Simulation summary

Task: estimate the ωB97X-D3(BJ) result for the gas-phase ligand exchange MoH2Cp2 + TiCl4 → MoHCp2Cl + TiHCl3.
Answer: r(Ti–H) for the bond formed in the second product 1.65 Å, Mayer bond order of the second product's new titanium–hydrogen bond 0.97 and Hirshfeld charge on Ti in the second product 0.44 e

Q: What does ωB97X-D3(BJ) give for the gas-phase ligand exchange Ti(CH3)2Cp2 + BH3 → TiH(CH3)Cp2 + BH2CH3?
A: The Ti-H bond length in the first product (bond formed by the reaction) is 1.68 Å, the Mayer bond order of the new Ti-H bond in the first product is 0.90, the Hirshfeld charge of Ti in the first product is 0.29 e, the r(B–C) for the bond formed in the second product is 1.56 Å, the Mayer bond order of the second product's new boron–carbon bond is 1.16 and the Hirshfeld charge on B in the second product is 0.18 e.